First-principles data

A neutral Zn vacancy in Au5Ag4Zn4 (P-1) (26-atom cell, from the pure elements) was studied in PBEsol, where its formation energy equals 0.90 eV. Within PBEsol, KY2MnO5 (Immm, no. 71) is found to have a density of states within about 0.4 eV of the Fermi level of 0.183 states/eV per atom, a spin polarisation near the Fermi level of 86.39 % and a largest spin moment on one atom of 3.267 μB. The point defect Y_In in epsilon-In2S3 (25% Y substitution) was studied in HSE06, where its lattice constant a equals 6.670 Å, its lattice constant c equals 17.88 Å, its mean distance from the doped site to its 6 nearest neighbours equals 2.728 Å and its change in volume per atom equals 3.782 %. The neutral point defect Ga_W in InGaWO6 (P-42_1m, no. 113) (periodic cell with 36 atoms) was studied in HSE06, where its computed widest gap near the Fermi level equals 1.346 eV, its computed gap between filled and empty levels equals 0.000 eV, its net spin moment of the cell equals 3 μB and its largest spin moment on one atom equals 0.742 μB. Zr10Mo10B2C13 (P1) (far pair) was studied in HISS, where its density of states within about 0.4 eV of the Fermi level equals 0.353 states/eV per atom. Within r²SCAN, Pt6Cu5As (Immm, no. 71) is found to have a volume of 13.8 Å³ per atom. The point defect Al_Sn in Co4Ga3Sn (R-3m, no. 166) (1 out of 4) was studied in PBEsol (remark: doubtful), where its net spin moment of the cell equals 6.032 μB. Sb substituting for Nb (site 5 of 5) in Nb5CrCN5 (Pm) (1 in 10) was studied in PBEsol (remark: not the ground state), where its density of states within about 0.4 eV of the Fermi level equals 0.410 states/eV per atom, its spin polarisation near the Fermi level equals 10.01 %, its net spin moment of the cell equals 5.42 μB and its largest spin moment on one atom equals 2.450 μB.